{"compound": "monolayer α-In2Se3", "system": "at -2% biaxial strain, in a form with sixfold metals and the middle anion centred (AbCaB), on the polar form's lattice", "method": "r²SCAN", "remark": "not checked against measurements", "energy difference ΔE with respect to the polar phase [meV per 5-atom cell]": 71.56}